HfZrO4 [Pc], Ga on Hf's site next to interstitial H, polar orthorhombic phase, Hf and Zr in alternate (001) planes, charge +1, spin 1/2, about C1 symmetry, nucleus: H with 1 O at 0.98 Å and 1 Zr at 2.42 Å, part of the defect, 3.43 Å from the atom with the most spin by r²SCAN on HSE06 geometries (remark: a lower, rearranged state exists) => A_iso(¹H) -0.10 MHz, ¹H anisotropic hyperfine constant b (A∥ = a + 2b) 1.59 MHz, ∫(ρ↑ − ρ↓) dV over the atom's Voronoi cell 0.001 electrons